According to r2SCAN+D3(BJ), Br incorporated on the S sublattice (Br_S) (site 1 of 5) in ZrSn₃S₅Te₃ in #156 (1 in every 15 substituted) has a N(E) within ~0.4 eV of E_F of 0.226 states/eV per atom.

At the r²SCAN level, the neutral Au vacancy (V_Au) in intermetallic Au₂AgSn in #123 (periodic cell with 32 atoms) shows a N(E) within ~0.4 eV of E_F of 0.305 states/eV per atom.